TiTaSi₂, slab model of the (010) surface, thickness: approx. 10 Å, indexing: ordered cell | DFT (LDA) | density of states at the Fermi level: 0.549 states/eV per atom
hexagonal silver oxide (10-11) in P-3m1, 12.1-Å-thick slab | DFT-PBE | density of states at the Fermi level: 0.699 states/eV per atom
TiSSe in P-3m1 | PBE+D3(BJ) | density of states at the Fermi level: 0.287 states/eV per atom
Hf2CoNi3Si4 in Cm, (010) surface, 3.7 Å film | DFT-PBEsol (remark: doubtful: the cells may differ in a second way, such as a distortion that only some of them made, so their differences needn't come from the stated change) | density of states at the Fermi level: 0.498 states/eV per atom